DFT results

Within PBEsol on HSE06 geometries, Ag substituting for Ga (AgGa) in wurtzite gallium nitride (charge 0, spin 1, about Cs symmetry, nucleus: Ga with 4 N at 1.92 to 1.95 Å, 3.85 Å from the atom with the most spin, mean of 2 alike) (remark: the isotropic part lacks core polarization) is found to have a gallium-69 contact hyperfine constant of -5.91 MHz and an anisotropic part (A∥ − a_iso)/2 of the ⁶⁹Ga hyperfine interaction of 1.45 MHz.